First-principles data

Within MACE-MPA-0 (machine-learned potential), YNi2In [P63/mmc, No. 194] is found to have a GH of 34.95 GPa, a modulus of elasticity (Hill average) of 90.74 GPa, an elastic tensor component C11 of 137.3 GPa, an elastic tensor component C12 of 75.72 GPa, an elastic tensor component C13 of 45.08 GPa and an elastic tensor component C33 of 93.47 GPa. Ta3FeCo7Sn [R3m, No. 160] was studied in PET-OMat-S (machine-learned potential), where its GH equals 80.01 GPa, its modulus of elasticity (Hill average) equals 210.1 GPa, its elastic tensor component C11 equals 301.5 GPa, its elastic tensor component C12 equals 112.0 GPa, its elastic tensor component C13 equals 132.6 GPa and its elastic tensor component C33 equals 331.2 GPa. Within SevenNet-0 (machine-learned potential), Mg3CdZn4O8 [C2, No. 5] is found to have a GH of 32.18 GPa, a modulus of elasticity (Hill average) of 87.97 GPa and a νH of 0.367. In4PAsSb2 [Amm2, No. 38] was studied in GGA-PBEsol, where its GH equals 22.94 GPa, its modulus of elasticity (Hill average) equals 59.71 GPa, its νH equals 0.301, its empirical Vickers hardness estimate equals 3.464 GPa, its polycrystalline P-wave velocity equals 3.834 km s⁻¹ and its S-wave velocity of the polycrystalline material equals 2.044 km s⁻¹. Within PET-OMat-S (machine-learned potential), Y3Ir2Pd [Cmmm, No. 65] is found to have a GH of 39.43 GPa, a modulus of elasticity (Hill average) of 105.9 GPa and a νH of 0.342. Within PET-OMat-S (machine-learned potential), ZrTaCo2Ni2 [Imm2] is found to have a GH of 79.23 GPa, a modulus of elasticity (Hill average) of 208.7 GPa, a Γ-point frequency of the computational cell's topmost phonon branch of 354.9 cm-1, a ZrTaCo4–ZrTaNi4 mixing energy (F-43m endmembers as reference) of -4.809 meV atom⁻¹, a νH of 0.317 and a polycrystalline P-wave velocity of 5.286 km s⁻¹. Within PET-MAD-S 1.6 (machine-learned potential), Rb2NbBr2I4 [C2/m, No. 12] is found to have a GH of 6.59 GPa, a modulus of elasticity (Hill average) of 16.76 GPa, a νH of 0.273, a polycrystalline P-wave velocity of 2.179 km s⁻¹, a S-wave velocity of the polycrystalline material of 1.218 km s⁻¹ and a Debye temperature from elastic constants of 119.3 K. Within PET-OMat-S (machine-learned potential), Sr7CaNi2S12 [R32, No. 155] is found to have a GH of 25.19 GPa, a modulus of elasticity (Hill average) of 64.17 GPa, a Γ-point frequency of the computational cell's topmost phonon branch of 285.2 cm-1, a Ca4NiS6–Sr4NiS6 mixing energy (R-3c endmembers as reference) of -8.780 meV atom⁻¹, a νH of 0.274 and a polycrystalline P-wave velocity of 4.670 km s⁻¹.